Compound & Symmetry & Functional & Density of states within about 0.2 eV of the Fermi energy [states/eV per atom] \\
\hline
CoRh4Al5 & P4/m, no. 83 & BLYP & 0.305 \\
CSi3 & P-4m2, no. 115 & r²SCAN & 0.104 \\